Calculated properties

- monoclinic CaCrNbO5 (calcium chromium niobium oxide) [C2/c]: PBE+U E_f -2.82 eV/atom